Relaxed structures from a DFT study of Cu on Al's site at the coherent twin boundary on (111) in Al3Sc (Pm-3m); a mirror twin

They can include metastable forms, forms that only their symmetry keeps from distorting, and reference structures, such as a clean host or a free molecule. Many lattices were held, and may come from another functional. Learned potentials proposed many of the starting structures, and made any amorphous part.

A periodic cell with the fault and a point defect at one site (125 Al, 1 Cu and 42 Sc atoms), relaxed in r2SCAN:
168
Lattice="8.668 -5.0045 0 0 10.0089 0 0 0 32.944" pbc="T T T"
Sc 5.777 -3.336 1.239
Al 8.667 -3.334 1.242
Al 1.442 -0.833 1.24
Al 4.332 -0.834 1.242
Al 7.221 -0.833 1.24
Sc 2.888 1.67 1.239
Al 5.777 1.668 1.24
Sc 8.665 1.67 1.234
Al 1.444 4.171 1.243
Al 4.332 4.171 1.241
Al 7.222 4.172 1.24
Al 2.888 6.673 1.243
Sc 8.663 -5.002 3.608
Al 7.222 -2.498 3.602
Al 2.885 -0.001 3.602
Sc 5.774 0.003 3.608
Al 8.667 0.003 3.601
Al 1.449 2.505 3.612
Al 4.327 2.504 3.607
Al 7.225 2.501 3.6
Sc 2.888 5.005 3.608
Al 5.774 5.01 3.607
Al 1.442 7.506 3.601
Al 4.334 7.501 3.612
Al 1.44 5.841 5.944
Al 5.775 -1.668 5.95
Al 1.443 0.837 5.95
Al 4.326 0.842 5.955
Al 7.218 0.843 5.954
Sc 0.001 3.343 5.978
Sc 5.774 3.339 5.96
Al 8.658 3.336 5.954
Al 2.91 3.362 6
Al 4.322 5.808 6
Al 7.212 5.841 5.955
Sc 2.884 8.336 5.978
Al 8.66 -3.427 8.291
Sc 5.789 -3.312 8.291
Al 4.408 -0.782 8.291
Al 7.15 -0.773 8.291
Sc 2.873 1.647 8.291
Al 5.753 1.633 8.291
Al 1.578 4.206 8.291
Cu 4.223 4.235 8.291
Al 7.241 4.21 8.291
Al 2.925 6.539 8.291
Sc 0.018 6.662 8.291
Al 1.355 9.208 8.291
Al 5.775 -1.668 10.632
Al 1.443 0.837 10.632
Al 4.326 0.842 10.627
Al 7.218 0.843 10.628
Sc 0.001 3.343 10.604
Sc 5.774 3.339 10.622
Al 8.658 3.336 10.628
Al 2.91 3.362 10.582
Al 1.44 5.841 10.638
Al 4.322 5.808 10.582
Al 7.212 5.841 10.627
Sc 2.884 8.336 10.604
Sc 8.663 -5.002 12.973
Al 7.222 -2.498 12.98
Al 2.885 -0.001 12.98
Sc 5.774 0.003 12.973
Al 8.667 0.003 12.981
Al 1.449 2.505 12.97
Al 4.327 2.504 12.975
Al 7.225 2.501 12.982
Sc 2.888 5.005 12.974
Al 5.774 5.01 12.975
Al 1.442 7.506 12.981
Al 4.334 7.501 12.97
Sc 5.777 -3.336 15.343
Al 8.667 -3.334 15.339
Al 1.442 -0.833 15.341
Al 4.332 -0.834 15.339
Al 7.221 -0.833 15.341
Sc 2.888 1.67 15.343
Al 5.777 1.668 15.342
Sc 8.665 1.67 15.347
Al 1.444 4.171 15.339
Al 4.332 4.171 15.341
Al 7.222 4.172 15.342
Al 2.888 6.673 15.339
Al 7.225 -4.171 17.702
Sc 2.89 -1.669 17.7
Al 5.779 -1.668 17.703
Al 1.445 0.834 17.703
Al 4.335 0.833 17.702
Al 7.222 0.833 17.703
Sc 0.001 3.336 17.7
Al 2.89 3.337 17.702
Sc 5.779 3.336 17.703
Al 1.446 5.838 17.703
Al 4.334 5.837 17.702
Al 0 8.342 17.703
Al 4.335 -2.503 20.064
Al 7.227 -2.503 20.064
Sc 0.003 -0.001 20.072
Al 2.892 -0.003 20.064
Sc 5.781 -0.002 20.072
Al 1.445 2.502 20.064
Al 4.338 2.502 20.065
Al 7.224 2.502 20.065
Al 0.002 5.002 20.064
Sc 2.892 5.003 20.072
Al 5.781 5.002 20.065
Al 1.448 7.506 20.064
Sc 5.783 -3.339 22.435
Al 1.45 -0.837 22.417
Al 4.336 -0.837 22.417
Al 7.228 -0.837 22.417
Al 0.004 1.668 22.417
Sc 2.893 1.666 22.435
Al 5.783 1.668 22.417
Al 1.447 4.167 22.417
Al 4.339 4.167 22.417
Al 7.225 4.167 22.417
Sc 0.005 6.67 22.435
Al 2.894 6.672 22.417
Al 7.302 -4.216 24.763
Sc 2.894 -1.671 24.763
Al 5.783 -1.585 24.763
Al 1.375 0.789 24.763
Al 4.413 0.789 24.763
Al 7.153 0.789 24.763
Sc 0.004 3.333 24.763
Sc 5.784 3.333 24.763
Al 2.894 3.42 24.763
Al 1.524 5.793 24.763
Al 4.264 5.793 24.763
Al 0.004 8.424 24.763
Sc 5.783 -3.339 27.091
Al 1.45 -0.837 27.109
Al 4.336 -0.837 27.109
Al 7.228 -0.837 27.109
Al 0.004 1.668 27.109
Sc 2.893 1.666 27.091
Al 5.783 1.668 27.109
Al 1.447 4.167 27.108
Al 4.339 4.167 27.109
Al 7.225 4.167 27.109
Sc 0.005 6.67 27.091
Al 2.894 6.672 27.108
Al 4.335 -2.503 29.462
Al 7.227 -2.503 29.462
Sc 0.003 -0.001 29.454
Al 2.892 -0.003 29.462
Sc 5.781 -0.002 29.454
Al 1.445 2.502 29.462
Al 4.338 2.502 29.461
Al 7.224 2.502 29.461
Al 0.002 5.002 29.461
Sc 2.892 5.003 29.454
Al 5.781 5.002 29.461
Al 1.448 7.506 29.461
Al 7.225 -4.171 31.824
Sc 2.89 -1.669 31.825
Al 5.779 -1.668 31.823
Al 1.445 0.834 31.823
Al 4.335 0.833 31.824
Al 7.222 0.833 31.823
Sc 0.001 3.336 31.825
Al 2.89 3.337 31.824
Sc 5.779 3.336 31.823
Al 1.446 5.838 31.823
Al 4.334 5.837 31.824
Al 0 8.342 31.823

A periodic cell with the fault and a point defect at one site (125 Al, 1 Cu and 42 Sc atoms), relaxed in r2SCAN:
168
Lattice="8.668 -5.0045 0 0 10.0089 0 0 0 32.944" pbc="T T T"
Al 8.665 -3.337 1.243
Al 7.215 -0.833 1.241
Sc 2.881 1.664 1.248
Al 5.773 1.665 1.24
Sc 8.666 1.666 1.236
Al 4.328 4.167 1.24
Al 7.218 4.167 1.235
Al 2.886 6.665 1.241
Sc 5.776 6.672 1.236
Al 1.443 9.172 1.243
Al 4.324 -0.834 1.25
Al 1.439 4.162 1.25
Al 7.226 -2.504 3.602
Sc 5.77 0.003 3.61
Al 8.666 -0.002 3.597
Al 4.342 2.507 3.591
Al 7.226 2.504 3.598
Sc 2.888 4.995 3.61
Al 5.782 5.006 3.598
Sc 8.659 4.999 3.58
Al 1.445 7.51 3.602
Al 4.332 7.506 3.597
Al 2.856 0.021 3.655
Al 1.446 2.463 3.655
Al 7.294 -4.17 5.946
Al 5.783 -1.668 5.946
Cu 1.456 0.841 5.95
Al 4.275 0.838 5.947
Al 7.221 0.85 5.947
Al 2.864 3.283 5.947
Al 1.447 5.842 5.946
Al 4.347 5.829 5.947
Al 0.036 8.402 5.946
Sc 8.658 -1.642 5.967
Sc 5.786 3.34 5.963
Sc 2.907 8.32 5.967
Al 1.388 -0.757 8.238
Al 0.038 1.58 8.238
Sc 5.795 -3.334 8.282
Al 4.412 -0.785 8.282
Al 7.155 -0.782 8.287
Al 5.783 1.591 8.287
Sc 2.905 1.677 8.309
Al 1.526 4.213 8.282
Al 4.269 4.213 8.287
Al 7.3 4.215 8.297
Al 2.9 6.588 8.287
Sc 0.01 6.686 8.282
Al 7.234 -4.165 10.62
Sc 2.893 -1.661 10.605
Al 5.785 -1.665 10.625
Al 1.448 0.836 10.618
Al 4.341 0.839 10.632
Al 7.233 0.838 10.627
Sc 0.008 3.336 10.605
Al 2.897 3.339 10.632
Sc 5.786 3.341 10.621
Al 1.451 5.843 10.625
Al 4.342 5.845 10.627
Al 0.01 8.347 10.62
Al 4.34 -2.499 12.98
Al 7.228 -2.5 12.98
Sc 0.005 0.003 12.972
Al 2.894 0.004 12.98
Sc 5.785 0.003 12.975
Al 1.451 2.504 12.98
Al 4.339 2.505 12.986
Al 7.233 2.505 12.981
Al 0.006 5.008 12.98
Sc 2.895 5.008 12.975
Al 5.785 5.012 12.981
Al 1.449 7.509 12.98
Sc 5.781 -3.334 15.346
Al 1.447 -0.832 15.342
Al 4.337 -0.832 15.342
Al 7.225 -0.832 15.342
Al 0.003 1.669 15.342
Sc 2.892 1.67 15.348
Al 5.782 1.669 15.344
Al 1.449 4.172 15.342
Al 4.336 4.173 15.344
Al 7.228 4.173 15.343
Sc 0.003 6.674 15.346
Al 2.892 6.673 15.342
Al 7.225 -4.171 17.704
Sc 2.89 -1.667 17.702
Al 5.779 -1.667 17.704
Al 1.444 0.834 17.705
Al 4.335 0.834 17.705
Al 7.223 0.834 17.705
Sc 0.001 3.337 17.702
Al 2.89 3.338 17.705
Sc 5.78 3.337 17.703
Al 1.446 5.838 17.704
Al 4.333 5.838 17.705
Al 0 8.342 17.704
Al 7.223 -2.503 20.066
Al 2.887 -0.003 20.066
Sc 5.776 -0.002 20.074
Al 8.666 -0.004 20.066
Al 1.441 2.502 20.066
Al 4.333 2.502 20.066
Al 7.22 2.501 20.066
Sc 2.887 5.003 20.074
Al 5.776 5.002 20.066
Sc 8.665 5.003 20.074
Al 1.444 7.506 20.066
Al 4.33 7.507 20.066
Al 8.665 -3.337 22.419
Al 4.329 -0.837 22.418
Al 7.221 -0.837 22.419
Sc 2.886 1.666 22.436
Al 5.775 1.667 22.418
Sc 8.664 1.666 22.437
Al 1.439 4.167 22.418
Al 4.331 4.168 22.418
Al 7.218 4.168 22.419
Al 2.886 6.672 22.419
Sc 5.775 6.67 22.437
Al 1.442 9.172 22.419
Sc 8.663 -1.67 24.764
Al 5.774 -1.585 24.765
Al 1.366 0.789 24.764
Al 4.403 0.789 24.764
Al 7.145 0.789 24.764
Sc 5.773 3.333 24.763
Al 2.884 3.419 24.764
Al 8.663 3.42 24.765
Al 1.514 5.793 24.765
Al 4.256 5.793 24.764
Al 7.294 5.793 24.765
Sc 2.885 8.338 24.764
Al 8.663 -3.338 27.109
Al 4.327 -0.838 27.11
Al 7.22 -0.838 27.11
Sc 2.884 1.665 27.093
Al 5.774 1.667 27.11
Sc 8.663 1.665 27.093
Al 1.438 4.167 27.11
Al 4.331 4.166 27.11
Al 7.217 4.167 27.109
Al 2.884 6.672 27.11
Sc 5.774 6.67 27.093
Al 1.441 9.171 27.109
Al 7.22 -2.504 29.463
Al 2.884 -0.005 29.464
Sc 5.774 -0.002 29.456
Al 8.663 -0.005 29.463
Al 1.438 2.5 29.464
Al 4.33 2.5 29.464
Al 7.217 2.5 29.462
Sc 2.885 5.001 29.456
Al 5.774 5 29.462
Sc 8.663 5.002 29.453
Al 1.441 7.505 29.463
Al 4.327 7.505 29.463
Al 5.773 -1.667 31.826
Sc 8.663 -1.67 31.827
Al 1.439 0.831 31.826
Al 4.329 0.831 31.828
Al 7.218 0.831 31.823
Al 2.884 3.334 31.828
Sc 5.774 3.334 31.823
Al 8.664 3.335 31.823
Al 1.443 5.833 31.826
Al 4.329 5.836 31.823
Al 7.22 5.836 31.823
Sc 2.885 8.337 31.827

A periodic cell with the fault and a point defect at one site (125 Al, 1 Cu and 42 Sc atoms), relaxed in r2SCAN:
168
Lattice="8.668 -5.0045 0 0 10.0089 0 0 0 32.944" pbc="T T T"
Al 1.444 -0.832 1.24
Al 4.336 -0.829 1.243
Al 7.216 -0.832 1.238
Al 0.002 1.666 1.24
Sc 2.878 1.662 1.213
Sc 8.659 1.67 1.242
Al 1.45 4.17 1.243
Al 7.23 4.174 1.235
Al 2.887 6.665 1.238
Sc 5.776 6.664 1.242
Al 5.745 1.687 1.296
Al 4.334 4.132 1.296
Al 7.228 -2.517 3.596
Sc 0 0 3.603
Sc 5.792 -0.025 3.604
Al 8.667 0.003 3.596
Al 2.92 0.06 3.594
Al 1.512 2.499 3.594
Cu 4.338 2.504 3.598
Al 7.156 2.503 3.599
Al 5.746 4.946 3.599
Sc 2.874 5.029 3.604
Al 1.434 7.518 3.596
Al 4.336 7.504 3.596
Al 5.78 -1.665 5.946
Al 1.438 0.83 5.949
Al 7.219 0.835 5.94
Al 4.333 0.873 5.889
Al 2.923 3.316 5.889
Al 8.665 3.335 5.942
Al 1.448 5.839 5.946
Al 4.333 5.835 5.94
Al 7.22 5.837 5.942
Sc 2.891 -1.66 5.955
Sc 0.008 3.334 5.955
Sc 5.788 3.342 5.997
Al 1.377 -0.789 8.286
Al 4.408 -0.788 8.276
Al 7.153 -0.796 8.287
Al 0.005 1.588 8.286
Al 5.779 1.573 8.28
Sc 2.896 1.672 8.274
Sc 8.666 1.668 8.285
Al 1.521 4.212 8.276
Al 4.252 4.218 8.28
Al 7.31 4.22 8.288
Al 2.887 6.592 8.287
Sc 5.777 6.672 8.285
Al 7.224 -4.17 10.628
Sc 2.89 -1.669 10.614
Al 5.778 -1.669 10.626
Al 1.447 0.836 10.625
Al 4.335 0.834 10.624
Al 7.223 0.835 10.628
Sc 0 3.337 10.614
Al 2.89 3.337 10.624
Sc 5.779 3.337 10.604
Al 1.444 5.839 10.626
Al 4.334 5.838 10.628
Al 0.001 8.341 10.628
Al 7.22 -2.504 12.982
Sc 0 0 12.974
Al 2.889 0.002 12.98
Sc 5.777 -0.001 12.974
Al 8.667 0.002 12.982
Al 1.446 2.501 12.98
Al 4.332 2.501 12.979
Al 7.224 2.502 12.98
Sc 2.888 5.004 12.974
Al 5.778 5.005 12.98
Al 1.442 7.505 12.982
Al 4.336 7.505 12.982
Al 8.667 -3.338 15.344
Al 4.334 -0.834 15.343
Al 7.221 -0.834 15.344
Sc 2.888 1.667 15.346
Al 5.777 1.666 15.343
Sc 8.666 1.667 15.346
Al 1.445 4.17 15.343
Al 4.332 4.17 15.343
Al 7.224 4.171 15.343
Al 2.888 6.67 15.344
Sc 5.777 6.671 15.346
Al 1.442 9.175 15.344
Al 7.224 -4.172 17.705
Sc 2.889 -1.668 17.703
Al 5.778 -1.667 17.705
Al 1.443 0.833 17.705
Al 4.335 0.833 17.705
Al 7.222 0.833 17.705
Sc 0 3.336 17.703
Al 2.889 3.337 17.705
Sc 5.778 3.336 17.702
Al 1.445 5.838 17.705
Al 4.332 5.838 17.705
Al 0 8.342 17.705
Al 4.333 -2.501 20.067
Al 7.226 -2.501 20.067
Sc 0.001 0 20.074
Al 2.89 -0.001 20.067
Sc 5.78 0 20.074
Al 1.444 2.503 20.067
Al 4.336 2.504 20.067
Al 7.222 2.503 20.067
Al 0 5.003 20.067
Sc 2.89 5.005 20.074
Al 5.779 5.003 20.067
Al 1.447 7.508 20.067
Sc 5.78 -3.335 22.437
Al 1.447 -0.834 22.42
Al 4.334 -0.834 22.42
Al 7.226 -0.834 22.42
Al 0.001 1.67 22.42
Sc 2.891 1.669 22.438
Al 5.78 1.671 22.42
Al 1.445 4.17 22.42
Al 4.337 4.17 22.42
Al 7.223 4.17 22.42
Sc 0.002 6.674 22.437
Al 2.891 6.675 22.42
Al 7.299 -4.212 24.766
Sc 2.892 -1.667 24.765
Al 5.781 -1.582 24.765
Al 1.372 0.792 24.765
Al 4.411 0.792 24.766
Al 7.151 0.792 24.766
Sc 0.002 3.337 24.765
Sc 5.78 3.337 24.766
Al 2.891 3.424 24.766
Al 1.52 5.797 24.765
Al 4.262 5.797 24.766
Al 0.001 8.427 24.766
Sc 5.78 -3.336 27.094
Al 1.447 -0.834 27.111
Al 4.333 -0.835 27.112
Al 7.225 -0.834 27.111
Al 0.001 1.671 27.111
Sc 2.891 1.669 27.092
Al 5.78 1.67 27.112
Al 1.444 4.17 27.112
Al 4.336 4.17 27.112
Al 7.223 4.17 27.112
Sc 0.001 6.674 27.094
Al 2.891 6.674 27.111
Al 7.224 -2.501 29.464
Sc 0 0 29.455
Al 2.889 -0.002 29.463
Sc 5.779 0 29.457
Al 8.667 0 29.466
Al 1.443 2.503 29.463
Al 4.335 2.503 29.467
Al 7.221 2.503 29.468
Sc 2.889 5.005 29.457
Al 5.778 5.002 29.468
Al 1.446 7.507 29.464
Al 4.333 7.506 29.466
Al 5.777 -1.673 31.825
Sc 8.667 -1.668 31.828
Al 1.438 0.83 31.821
Al 4.336 0.832 31.829
Al 7.213 0.834 31.836
Al 2.888 3.339 31.829
Sc 5.773 3.333 31.837
Al 8.664 3.335 31.825
Al 1.44 5.84 31.825
Al 4.329 5.83 31.836
Al 7.22 5.836 31.825
Sc 2.889 8.339 31.828

A periodic cell with the fault and a point defect at one site (125 Al, 1 Cu and 42 Sc atoms), relaxed in r2SCAN:
168
Lattice="8.668 -5.0045 0 0 10.0089 0 0 0 32.944" pbc="T T T"
Al 8.633 -3.4 1.236
Sc 5.763 -3.313 1.233
Al 4.326 -0.821 1.236
Al 7.221 -0.835 1.235
Sc 2.887 1.667 1.234
Al 5.808 1.724 1.236
Al 1.452 4.157 1.236
Al 4.397 4.168 1.236
Cu 7.209 4.162 1.244
Sc 0.013 6.647 1.233
Al 2.887 6.671 1.235
Al 1.373 9.177 1.236
Al 7.225 2.54 3.537
Al 5.813 4.987 3.537
Al 4.341 -2.503 3.594
Al 7.221 -2.508 3.588
Sc 0.011 0.007 3.624
Al 2.888 0.002 3.591
Sc 5.781 0.008 3.595
Al 1.446 2.5 3.591
Al 4.324 2.496 3.598
Al 0.003 5.011 3.594
Sc 2.898 5.002 3.595
Al 1.439 7.507 3.588
Al 7.223 -4.168 5.938
Al 5.781 -1.663 5.942
Al 1.452 0.838 5.946
Al 4.337 0.838 5.942
Al 7.23 0.844 5.932
Al 2.894 3.337 5.942
Sc 5.785 3.34 5.949
Al 1.45 5.838 5.942
Al 4.346 5.839 5.932
Al 0.002 8.339 5.938
Sc 2.892 -1.668 5.96
Sc 0.001 3.338 5.96
Sc 5.782 -3.334 8.285
Al 1.373 -0.79 8.287
Al 4.411 -0.789 8.286
Al 7.152 -0.787 8.284
Al 0.002 1.584 8.287
Al 5.782 1.587 8.282
Sc 2.892 1.67 8.288
Al 1.522 4.215 8.286
Al 4.266 4.214 8.282
Al 7.298 4.214 8.283
Al 2.894 6.587 8.284
Sc 0.003 6.674 8.285
Al 7.225 -4.169 10.629
Sc 2.892 -1.666 10.612
Al 5.782 -1.668 10.629
Al 1.448 0.836 10.631
Al 4.336 0.837 10.63
Al 7.227 0.837 10.629
Sc 0.003 3.338 10.612
Al 2.893 3.337 10.63
Sc 5.781 3.338 10.613
Al 1.447 5.841 10.629
Al 4.338 5.841 10.629
Al 0.003 8.342 10.629
Al 4.339 -2.502 12.982
Al 7.225 -2.501 12.983
Sc 0.002 0.001 12.976
Al 2.892 0.003 12.983
Sc 5.782 0.001 12.975
Al 1.449 2.503 12.983
Al 4.335 2.503 12.983
Al 7.228 2.503 12.983
Al 0.003 5.009 12.982
Sc 2.892 5.007 12.975
Al 5.781 5.008 12.983
Al 1.446 7.507 12.983
Sc 5.782 -3.334 15.348
Al 1.446 -0.832 15.344
Al 4.338 -0.832 15.345
Al 7.225 -0.832 15.344
Al 0.003 1.669 15.344
Sc 2.892 1.67 15.348
Al 5.781 1.668 15.345
Al 1.449 4.173 15.345
Al 4.335 4.173 15.345
Al 7.227 4.172 15.345
Sc 0.003 6.674 15.348
Al 2.892 6.673 15.344
Al 7.226 -4.17 17.707
Sc 2.891 -1.667 17.704
Al 5.78 -1.665 17.706
Al 1.445 0.834 17.706
Al 4.337 0.834 17.707
Al 7.224 0.834 17.707
Sc 0.002 3.337 17.704
Al 2.891 3.339 17.707
Sc 5.78 3.337 17.704
Al 1.448 5.839 17.706
Al 4.335 5.839 17.707
Al 0.002 8.343 17.707
Al 4.333 -2.501 20.069
Al 7.225 -2.501 20.068
Sc 0 0 20.076
Al 2.89 -0.002 20.068
Sc 5.779 0 20.076
Al 1.444 2.503 20.068
Al 4.336 2.503 20.069
Al 7.223 2.503 20.068
Al 0 5.003 20.069
Sc 2.89 5.005 20.076
Al 5.779 5.003 20.068
Al 1.447 7.508 20.068
Al 8.666 -3.335 22.421
Al 4.331 -0.836 22.421
Al 7.224 -0.836 22.421
Sc 2.887 1.667 22.439
Al 5.777 1.669 22.421
Sc 8.667 1.667 22.439
Al 1.442 4.169 22.421
Al 4.334 4.169 22.421
Al 7.221 4.169 22.422
Al 2.888 6.674 22.421
Sc 5.777 6.672 22.439
Al 1.445 9.173 22.421
Sc 8.665 -1.67 24.766
Al 5.776 -1.585 24.767
Al 1.368 0.79 24.767
Al 4.406 0.79 24.767
Al 7.147 0.789 24.768
Sc 5.776 3.335 24.764
Al 2.887 3.421 24.767
Al 8.665 3.42 24.768
Al 1.515 5.795 24.767
Al 4.257 5.795 24.768
Al 7.294 5.795 24.768
Sc 2.886 8.34 24.766
Al 8.664 -3.337 27.116
Al 4.329 -0.837 27.112
Al 7.223 -0.839 27.114
Sc 2.886 1.666 27.093
Al 5.776 1.667 27.111
Sc 8.665 1.666 27.097
Al 1.44 4.168 27.112
Al 4.332 4.168 27.111
Al 7.218 4.168 27.115
Al 2.885 6.675 27.114
Sc 5.775 6.671 27.097
Al 1.442 9.172 27.116
Al 7.219 -2.51 29.475
Al 2.883 -0.005 29.464
Sc 5.776 -0.002 29.457
Al 8.665 -0.01 29.465
Al 1.437 2.5 29.464
Al 4.328 2.499 29.461
Al 7.22 2.5 29.469
Sc 2.887 5.003 29.457
Al 5.775 5.003 29.469
Sc 8.66 5 29.466
Al 1.435 7.507 29.475
Al 4.324 7.509 29.465
Al 5.774 -1.672 31.822
Sc 8.664 -1.679 31.83
Al 1.449 0.837 31.817
Al 4.334 0.835 31.825
Al 7.222 0.836 31.827
Al 2.89 3.336 31.825
Sc 5.766 3.329 31.803
Al 1.439 5.836 31.822
Al 4.335 5.836 31.827
Sc 2.878 8.343 31.83
Al 8.632 3.355 31.878
Al 7.222 5.798 31.878
